Simulation summary

H_O (one H on an O site) in amorphous InGaZnO₄, H attached to Zn (1.65 Å) and a second Zn (1.82 Å), 2.68 Å from the closest O, charge state q = 0 by r2SCAN (remark: a learned potential made the glass) => q_Bader(H) -0.45 e